Compound, Case, Functional, Remark, Result
a bilayer of α-In2Se3-type Ga2Se3 (fourfold side down) with its upper layer shifted 7/12 of the cell's long diagonal from AbBcA AcCbA stacking, "sites lettered from the bottom, anions in capitals, AbBcA BaAcB is at 1/3", r²SCAN+rVV10, not checked against measurements, energy relative to AbBcA BaAcB stacking 10.11 meV per unit cell; interlayer spacing between the facing atomic planes 3.331 Å; electrostatic potential step (vacuum above minus below) -2508.9 mV
a bilayer of α-In2Se3 (fourfold side down) in AbBcA CbBaC stacking, "sites lettered from the bottom, anions in capitals", HSE06-D3(BJ) on r²SCAN+rVV10 geometries, "not checked against measurements; a layer's own planes slip at some shifts, so it may keep its form only by symmetry; sensitive to the layer spacing, which this method didn't relax", energy relative to AbBcA BaAcB stacking -0.98 meV per unit cell
bilayer of α-In2Se3-type In2S3 (fourfold side down) in AbBcA CbBaC stacking, "sites labeled bottom to top, uppercase for anions and lowercase for cations", DFT-LDA, "not checked against measurements; rough, as the gap is nearly or fully closed; a layer's own planes slip at some shifts, so it may keep its form only by symmetry", energy relative to AbBcA BaAcB stacking 0.65 meV per unit cell; interlayer spacing between the facing atomic planes 2.794 Å; electrostatic potential step (vacuum above minus below) -2728.4 mV; interlayer shear mode of rigid layers 16.1 cm-1; interlayer breathing mode of rigid layers 26.4 cm-1
bilayer of α-In2Se3-type Ga2S3 (fourfold side down) in AbBcA CbBaC stacking, "sites labeled bottom to top, uppercase for anions and lowercase for cations", rev-vdW-DF2, not checked against measurements; sensitive to the choice of valence shells, energy relative to AbBcA BaAcB stacking 1.86 meV per unit cell; interlayer spacing between the facing atomic planes 3.102 Å